1. RaHCl3 (P21/c): r2SCAN+rVV10 mean Bader charge on radium atoms 1.66 e, mean Bader charge on hydrogen atoms 0.41 e, mean Bader charge on chlorine atoms -0.69 e
2. C14H13N3O4S (P-1, triclinic): r2SCAN+rVV10 shortest H–N distance 1.03 Å, shortest C–H distance 1.08 Å, shortest O–N distance 1.22 Å, shortest C–N distance 1.29 Å, NN C–C separation 1.38 Å, shortest O–S distance 1.43 Å
3. MgIr4Si6 (I-42m, tetragonal): r²SCAN ε_1 at 633 nm 9.4, optical dielectric constant (imaginary part, 633 nm) 7.9
4. Mn2Ga2Se5 (P-3m1): r2SCAN+rVV10 density of states effective mass for electrons 0.17 m0, N_c at 300 K 1.8e+18 cm^-3, energy separation to the next conduction band of the same spin 0.45 eV, m_h* 0.74 m0, hole density-of-states effective mass 1.4 m0, effective DOS N_v (T = 300 K) 4.4e+19 cm^-3
5. YTi2Ga4 (I4/mmm): r²SCAN magnetization M 0.00 μ_B/atom
6. AgFeBrCl3 (P1, triclinic): r2SCAN+U+rVV10 spacing between the uppermost valence band and the next one of like spin 0.02 eV
7. RbAuF2 (P63/mmc): r²SCAN ΔE(VB1–VB2) 0.00 eV
8. La2FeC2 (Pnma): r²SCAN shortest Fe–C distance 1.80 Å, shortest La–C distance 2.59 Å
9. Ba5Ga5Sb (P-6m2): r²SCAN elastic stiffness C11 65.4 GPa, elastic stiffness C12 19.8 GPa, elastic stiffness C13 14.8 GPa, elastic stiffness C33 70.9 GPa, elastic stiffness C44 19.3 GPa
10. Ca4SiN4 (P21/c, monoclinic): r²SCAN elastic stiffness C44 28.8 GPa, elastic stiffness C55 63.0 GPa, elastic stiffness C66 64.8 GPa, elastic stiffness C15 5.7 GPa, elastic stiffness C25 13.8 GPa, elastic stiffness C35 8.6 GPa
11. Y6Sb3AsSe2 (C2/m): r2SCAN+rVV10 reflectance at 450 nm 34 %, reflectance at 550 nm 33 %, reflectance at 633 nm 31 %, reflectance at 650 nm 30 %
12. Fe2TeO6 (P42/mnm): r2SCAN+U magnetization M 0.00 μ_B/atom
13. V2NiGa (Immm): r²SCAN shortest Ni–Ga distance 2.51 Å, NN V–V separation 2.51 Å
14. KTi8O16 (P-1, triclinic): r2SCAN+U Ti 3d projected DOS at the Fermi level (states/eV per Ti atom) 0.34, O 2p projected DOS at the Fermi level (states/eV per O atom) 0.017
15. Tl4PoCl2 (I-42d, tetragonal): r2SCAN+rVV10 unsigned quadrupole coupling constant (QCC) of Cl 2.02 MHz, highest NQR transition frequency for Cl 1.14 MHz
16. CaRuSn (P4/nmm, tetragonal): r²SCAN imaginary part of the interband dielectric function at 3 eV 9.6, imaginary part of the interband dielectric function at 5 eV 6.1